When a neutral C vacancy in TiC in R-3m (under +3% of biaxial strain in the (111) plane, 32-atom cell) is calculated with vdW-DF, the density of states N(E) averaged over approximately EF ± 0.4 eV is 0.241 states/eV per atom.
We ran GGA-PBE on Li3Si2 in P4/mbm (remark: doubtful) and found that its density of states N(E) averaged over approximately EF ± 0.4 eV is 0.167 states/eV per atom.
When Au5Sb in R32, rhombohedral is calculated with SCAN, the density of states N(E) averaged over approximately EF ± 0.4 eV is 0.275 states/eV per atom.
When SnSiGe2 in P-4m2 is calculated with AM05, the density of states N(E) averaged over approximately EF ± 0.4 eV is 0.054 states/eV per atom and the formation energy referenced to the F-43m phases of SiGe and SnGe is 44.02 meV per atom.
When a neutral La monovacancy in L12 lanthanum tristannide (supercell size: 32 atoms) is calculated with GGA-PBE, the density of states N(E) averaged over approximately EF ± 0.4 eV is 0.464 states/eV per atom.
We ran r2SCAN meta-GGA on a neutral O interstitial in Hf5CN4 in R-3m (30-atom cell) and found that its density of states N(E) averaged over approximately EF ± 0.4 eV is 0.215 states/eV per atom.
We ran r2SCAN meta-GGA on Ti3Co3GeSi2 in P-6 and found that its density of states N(E) averaged over approximately EF ± 0.4 eV is 0.654 states/eV per atom.
When an I dopant on a Se site (site 6 of 7) in Ta2W2Se7Te in P1, triclinic (substituted fraction x = 1/14) is calculated with LAK, the density of states N(E) averaged over approximately EF ± 0.4 eV is 0.337 states/eV per atom.
We ran GGA-PBEsol on a neutral Al vacancy (site 2 of 2) in dhcp Al in P63/mmc (48-atom cell) (remark: doubtful) and found that its density of states N(E) averaged over approximately EF ± 0.4 eV is 0.429 states/eV per atom.
We ran GGA-PBEsol on a substitutional Se atom (site 1 of 2) in tellurium in P4/mmm, tetragonal (3.12% Se doping) and found that its density of states N(E) averaged over approximately EF ± 0.4 eV is 0.587 states/eV per atom.
When NaPb3 in Pm-3m, cubic is calculated with r2SCAN meta-GGA, the density of states N(E) averaged over approximately EF ± 0.4 eV is 0.404 states/eV per atom.
We ran DFT-LDA on Ga2NP in P3m1, trigonal and found that its density of states N(E) averaged over approximately EF ± 0.4 eV is 0.069 states/eV per atom.